Computed values

Compound; Space group; Case; Theory; Remark; Result
amorphous GaZnO_x (Ga/Zn = 2/1); -; "O atom (bonded to 2 Ga and 1 Zn; 3.12 Å from the defect) at an O vacancy with one H 2.8 Å away (charge -1; as H on metal; the missing O was bonded to 2 Ga and 1 Zn; the metals nearest to the vacant site are Ga at 1.5 Å, Ga at 1.5 Å, Zn at 2.6 Å, Ga at 3.5 Å and Zn at 3.5 Å)"; r2SCAN meta-GGA; "such values missed their lab check; a learned potential made the glass; metals trap two of the electrons"; "quadrupole coupling C_Q of ¹⁷O 6.69 MHz; field-gradient asymmetry η 0.25"
otherwise clean GaSb(110); -; reaction CH3* + H* → CH4(g) (recombinative desorption) at two bonded surface atoms (Ga-CH3 and Sb-H), 1.58 nm² cell; transition-state theory on ωB97M-V//r2SCAN+rVV10; r2SCAN+rVV10 missed its lab check on barriers; "log10 of the rate constant of crossing the barrier in s⁻¹ (400 °C) 0.9; log10 of the rate constant of crossing the barrier in s⁻¹ (550 °C) 3.1; log10 of the rate constant of crossing the barrier in s⁻¹ (700 °C) 4.6"
amorphous InGaZnO_x (In/Ga/Zn molar ratio 3/1/1); -; "In atom (bonded to 6 O; 3.48 Å from the defect) at an O vacancy holding one H (charge +1; as H on metal; the missing O was bonded to 2 In, 1 Ga and 1 Zn; nearest metals Ga at 1.8 Å, Zn at 2.3 Å, In at 2.6 Å, In at 2.9 Å and In at 3.1 Å)"; LAK on r2SCAN geometries; "such values missed their lab check, which had only other elements; a learned potential made the glass"; quadrupole coupling C_Q of ¹¹⁵In 295 MHz
amorphous In-Ga-Zn oxide (In:Ga:Zn = 1:4:1); -; O atom (bonded to 3 Ga at 1.86 to 1.88 Å) (the higher in coupling of 2 such), defect-free, quenched sample 4; r2SCAN meta-GGA; "such values missed their lab check; a learned potential made the glass"; "quadrupole coupling C_Q of ¹⁷O 6.46 MHz; field-gradient asymmetry η 0.10"
hydroxylated rutile SnO2 (110) surface with terminal and bridging OH densities of 4.7 and 4.7 nm⁻² respectively; -; reaction O-H* + AlMe3 → O-AlMe2* + CH4 (first ligand exchange), periodic surface cell, 1.29 nm²; rev-vdW-DF2//r2SCAN+rVV10; "r2SCAN+rVV10 missed its lab check on barriers; other bonds change too; sensitive to the slab's thickness"; "activation barrier (from the adsorbed state) 0.10 eV; transition-state energy (relative to the separated reactants) -0.97 eV; reverse barrier (from the adsorbed products) 1.91 eV; overall barrier (largest rise from any state to a later one, desorption included) 0.18 eV"
OH-terminated α-cristobalite SiO2(101) with 4.9 single Si-OH groups per nm²; -; band of the O-H stretch of hydrogen-bonded OH bonded to Si (one mode per cell) at the reacting site after the step O-H* + HfCp(NMe2)3 → O-Hf(NMe2)3* + CpH, supercell cross-section 1.6 nm²; GGA-PBEsol; the product may have lower forms; mean length of the stretching bonds 1.076 Å
a free-standing (101) film of 6 cation layers cut from polar orthorhombic (Pmn21) HfO2; -; indexed on a 3.4 × 5.1 × 3.8 Å cell, with 2 H2O taken up on each face per 26 Å² cell, faces named by its polarization as cut; PBEsol on r2SCAN+rVV10 geometries; "the same calculation in r2SCAN+rVV10 missed its lab check; the film left that phase as it relaxed, and what it became depends on the search; rough, as the bare film leaves this phase"; energy change from the bare film (per H2O taken up, negative if favorable) -1.327 eV
Mg on W's site in amorphous W39Si23N38; -; mean over sites; r2SCAN meta-GGA; "not checked against measurements; a learned potential made the glass; some hops don't start from their lowest state; some hops end in hardly any well; sites were chosen for an easy hop of the host's atom"; barrier to hop into a neighbouring W vacancy 0.51 eV
Al2O3 on (0001)-oriented SiC (4H polytype); -; "Al atom (bonded to 1 O at 1.79 Å, 1 C at 1.99 Å and 2 Al at 2.57 to 2.59 Å; 1.2 Å from the defect's centre; 1.2 Å into the amorphous Al2O3 from the interface at the C face (000-1) of 4H-SiC) at an O vacancy (charge -1; spin moment 1 μB; 1.8 Å into the amorphous Al2O3 from the interface at the C face (000-1) of 4H-SiC) in a stack"; PBEsol ΔSCF on HSE06 geometries; "atoms' shifts narrowly missed their lab check; one small model of the interface; the frozen core made Al's shifts 12% off in test molecules"; "initial-state part of the Al 2p shift (relative to the mean line inside the amorphous Al2O3 without the defect) -1.38 eV; final-state (screening) part of the Al 2p shift (relative to the mean line inside the amorphous Al2O3 without the defect) -1.07 eV"
IrCl(CO)3* dissociation to IrCl(CO)2* + CO* on Ir-precovered IrAl(110) (Al/Ir termination, 15.6 Ir adatoms nm⁻²); -; cell cross-section 1.02 nm^2; harmonic transition-state theory on rev-vdW-DF2; "this method missed its lab check on clean surfaces' barriers; the barrier may be far too high, as the path may not begin at the reactant's lowest pose; may be too fast, as any rise to the separated fragments isn't counted"; log10 of the reaction probability per collision from the gas (300 °C) 0.0
shorted FeCAP made of (001)-oriented Pca21 ZrO2 and (111)-oriented, titanium-terminated TiN electrodes; -; 8 cation planes thick, rock-salt TiN strained to fit the film, abrupt single-domain model, polarization counted from cubic fluorite, with 1 O added for each outermost cation at its top interface, polarized away from the top interface; PBEsol on r2SCAN+rVV10 geometries; not checked against measurements; out-of-plane electric field in the film (negative if it opposes the polarization) -3.5 MV/cm
substitutional Pd replacing one N atom at a depth of 2.1 Å beneath the TiN(100) surface; -; -; r2SCAN+rVV10 on rescaled rev-vdW-DF2 geometries; the same calculation in rev-vdW-DF2 missed its lab check on pure metals; "substitution energy (Pd taken from solid Pd, N returned to gaseous NH3 minus 3/2 H2) 6.40 eV; segregation energy (from the like site 4.3 Å deep, negative if this site is favored) -0.13 eV"
AlN(10-10), with one F on each top Al and one H on each top N; -; "surface F atom (bonded to Al, and to Hf of the adsorbate; accepting an H bond from N; level with the adsorbate-free surface's top heavy atom; one of 2 alike) beside intact adsorbed Hf(NMe2)4, surface coverage 1.08 nm⁻²"; HSE06 ΔSCF on r2SCAN+rVV10 geometries; its lab check passed, but had no case like this; core-level F 1s binding energy (from the vacuum level of the adsorbate-free surface, calibrated to one measured line) 691.84 eV
gas-phase reaction Y(SiH3)Cl2 → YCl2 + SiH3; -; -; a collision-limit estimate on ωB97M-V//PBE0-D3(BJ); not checked against measurements; log10 of an upper bound on the high-pressure rate constant in s⁻¹ (400 °C) -1.7
vitreous SrTiO3; -; reaction Sr-O + H2 → Sr-H + H-O of one molecule with one Sr-O bond, at one 2.54 Å bond picked for a low transition state, with the attacked Sr bonded to 7 O, and the leaving O to 1 Ti and 3 Sr at angles of 100°, 104° and 146° to the bond, at the transition state; r2SCAN+rVV10; "a learned potential made the glass; other bonds change too; reducing the cations instead may be far more favourable; the attacked bond doesn't fully break"; "imaginary wavenumber with the rest of the glass held still 238 cm-1; distance from the attacked Sr to the leaving O 2.64 Å; distance from the attacked Sr to the molecule's attacking H 2.78 Å; distance from the molecule's attacking H to the transferred H 1.01 Å; distance from the leaving O to the transferred H 1.21 Å"
orthorhombic SiTi; Pnma; dissolved Os, chemical-potential range limited by precipitation of the pure elements or by vacancies forming spontaneously, without other compounds as competing phases; PBEsol on r2SCAN geometries; not checked against measurements; "equilibrium activation energy of diffusion as an interstitial, from its most stable site (Ti-rich) 5.34 eV; equilibrium activation energy of diffusion as an interstitial, from its most stable site (Si-rich) 5.26 eV"
SiF3-NHSiH3 + H3O⁺ acid hydrolysis reaction in water (Si–N cleavage, silicon nitride cluster model); -; 3 added explicit waters, c(etchant) = 1 mol/L, along the associative path; ωB97M-V/SMD//B3LYP-D4; "this method missed its lab check; no saddle was found, so a constrained structure stands in for it"; Gibbs energy of the third transition state relative to the separated reactants (Si-N breaks, 25 °C) 32.3 kJ/mol
polar orthorhombic ZrO2 (No. 29) with 3.12% of the anions replaced by N and 1.56% of the O sites vacant to balance charge; -; (001) film at 0% biaxial strain (Zr32O61N2 cell), homogeneous reversal with exchange of polar and spacer layer roles; HSE06 on r2SCAN+rVV10 geometries; -; calculated band gap (at the transition state) 4.39 eV
bare α-Al2O3(1-102); -; ordered monolayer of the phosphonic acid C8H19O3P (R-PO(OH)2 → RPO3H* + H*, R = octyl, H* on a surface anion), 2.74 molecules per nm², 2 per cell; optB88-vdW on rev-vdW-DF2 geometries; "this kind of calculation missed its lab check; such changes were mostly too negative; protons moved, so the layer isn't quite the equation's product"; change in work function on coating (the step in the vacuum level, with no band bending) -0.26 eV
product complex of the gas-phase silylation Pt(acac)2 + SiH2Cl2 → Pt(SiHCl2)(acac) + Hacac; -; "singlet; Hacac: acetylacetone (enol), acac: acetylacetonate"; ωB97M-V//ωB97X-D3(BJ); not checked against measurements; enthalpy at 298 K relative to the separated reactants -46.7 kJ/mol
orthorhombic Si2Ti; Fddd; free-standing 3.09 nm thick (010) film, a < b < c setting, 45 atomic planes, Si-terminated top and bottom, as-cut spacing of 0.72 Å to the next Ti plane, 300 K, I ∥ [100]; RPBE on rescaled r2SCAN geometries; not checked against measurements; "ballistic conductance per width (Fermi level shifted by -0.2 eV) 26.4 G₀/nm; ballistic conductance per width (Fermi level shifted by -0.1 eV) 25.7 G₀/nm; ballistic conductance per width (Fermi level shifted by +0.1 eV) 21.3 G₀/nm; ballistic conductance per width (Fermi level shifted by +0.2 eV) 18.7 G₀/nm"
initial intermediate in aqueous-phase Si–Ge bond breaking by HF2⁻ in the SiH2(GeH3)–GeH3 cluster model of SiGe; -; "2 further explicit waters, etchant at 1 mol/L, associative path; at this point: adduct"; B3LYP-D4/C-PCM; -; "Si-Ge distance (bond to the leaving group) 2.543 Å; Si-F distance (new bond) 1.849 Å; angle between the new bond and the bond to the leaving group 177 degrees"
an N dangling bond (backed by two Si) with added H near the interface of Si3N4 on the polar faces of Al0.25Ga0.75N; -; 5.3 Å into the amorphous Si3N4 from interface 1, the metal face, (0001), of Al0.25Ga0.75N against Si3N4; r2SCAN meta-GGA; "one site in one model; a lower structure may be missing; not checked against measurements"; binding energy (positive if bound) relative to interstitial H 5.7 Å into the amorphous Si3N4 (Fermi level at mid-gap of Al0.25Ga0.75N) 1.95 eV
2H-MoS2; P63/mmc; C on S's site next to W on Mo's site, 2H polytype, at the measured lattice, charge 0, Cs symmetry, local vibrational mode: the 3rd highest of 3; r2SCAN meta-GGA; -; "harmonic wavenumber 611 cm-1; harmonic wavenumber (¹³C in place of ¹²C at the defect's C) 591 cm-1"
hydroxylated anatase TiO2(001), with 4.7 terminal OH per nm²; -; "surface Ti atom (bonded to 5 O, and to N of the adsorbate; 1.5 Å below the adsorbate-free surface's top heavy atom; one of 2 alike) beside intact adsorbed Hf(NMe2)4, coverage 0.78 per nm²"; r2SCAN+rVV10; "the real surface's full reconstruction is left out; at best metastable, as a reacted form is lower"; "shortest bond length Ti-O 1.81 Å; longest bond length Ti-O 2.12 Å; bond length Ti-N (to the adsorbate) 2.11 Å"
transformation of H2O2 plus Zr(OH)(OSiH3)3 into Zr(OH)(OOH)(OSiH3)2 plus SiH3(OH) under aqueous conditions; -; non-ionized species at 1 mol·L⁻¹ in pure water, solvent not modeled explicitly; PBE0-D3(BJ)/SMD//B3LYP-D4; checked against only a few measurements; Gibbs energy of reaction at 25 °C 16.3 kJ/mol
the reaction SiH3Cl* → SiH2Cl* + H* on Si-terminated NiSi2(111) precovered with 7.8 CO per nm²; -; 1.15 nm² cell; rev-vdW-DF2; "this method missed its lab check on clean surfaces' barriers; the layer has a lower arrangement that the search missed; the surface itself rearranges; counts from the reactant's rearranged layer; the layer is metastable"; "energy of the transition state relative to the gas-phase reactant 0.62 eV; energy of the transition state less that on the clean surface, both relative to the gas 0.39 eV"
the gas-phase abstraction Cu(dmap)2 + H → Cu(CH3N(CH3)CH2C(CH3)O)(dmap) + H2; -; dmap: 1-dimethylamino-2-propoxide; r2SCAN-D4//ωB97X-D3(BJ); the same calculation in ωB97M-V missed its lab check on transition metals' reaction enthalpies; reaction enthalpy at 298 K -129.7 kJ/mol
adsorbed CH3O on the Al/Ru-terminated (110) surface of RuAl; -; cell cross-section 1.01 nm^2; RPBE//rev-vdW-DF2; "not checked against measurements; the surface itself rearranges"; "mean formation energy per adsorbate (9.9 per nm², against CH4(g), H2O(g) and H2(g)) 1.51 eV; mean formation energy per adsorbate (10.9 per nm², against CH4(g), H2O(g) and H2(g)) 1.67 eV; mean formation energy per adsorbate (11.8 per nm², against CH4(g), H2O(g) and H2(g)) 1.84 eV"
orthorhombic CMo2; Pbcn; palladium interstitial defect (Pd(i)); r2SCAN meta-GGA; not checked against measurements; solution energy (against bulk Pd) 5.27 eV
GaN; -; iron at the gallium position paired with phosphorus at the nitrogen position (Fe(Ga)–P(N)), lowest-energy configuration for each charge state; HSE06 hybrid DFT; not checked against measurements; "transition level above valence band (+1/0) 0.94 eV; pressure coefficient of the transition level's height above the valence band (+1/0) 9 meV/GPa; pressure coefficient of the transition level's depth below the conduction band (+1/0) 29 meV/GPa"
diamond cubic Si; Fd-3m; S on Si's site, charge +1, spin 1/2, about Td symmetry, nucleus: Si with 3 Si at 2.34 Å and 1 S at 2.44 Å, with the most spin, mean of 4 alike; PBEsol on HSE06 geometries; the isotropic part lacks core polarization; "isotropic ²⁹Si hyperfine coupling a -19.2 MHz; axial ²⁹Si hyperfine coupling b (A∥ = a + 2b) -10.1 MHz"